DFT results

Calculations on B2 ZrCu with DFT (r2SCAN) yield a theoretical Eg of 0.0 eV.